MgIn3 in Pm-3m; PBEsol (remark: not checked against measurements); ρ₀λ product (constant mean free path approximation) 9.31 ×10⁻¹⁶ Ω m²